Formula & Symmetry & Case & Method & Result \\
\hline
Zr2TiRh3 & Immm & +1.5% uniaxial strain along [001] & PET-OMat-S (machine-learned potential) & E_strained − E_unstrained 1.715 meV per atom; applied uniaxial stress (σ > 0 for tension) 2.071 GPa \\
Cd₃S₂Se & P4̄m2 & - & HSE & ρ 4.984 g/cm^3; avg. NN distance r_NN 2.581 Å; lattice parameter along the a axis 4.227 Å; cell length c 17.91 Å; avg. NN distance at the Cd site (4 neighbors) 2.588 Å \\
Cd₂Al₂S₂Se₃ & P3̄m1 & on the lattice of Mg2Al2S2Se3 & r2SCAN+D3(BJ) & avg. NN distance r_NN 2.382 Å; avg. NN distance at the Cd site (6 neighbors) 2.693 Å \\
CaWSe4 & I41/a & - & r²SCAN & threshold energy for strong absorption (10 per micrometer) 1.601 eV; reflectance at 589 nm 34.98 %; 589 nm refractive index 3.281; k (589 nm) 1.363; 193 nm refractive index 1.415; k (193 nm) 1.187 \\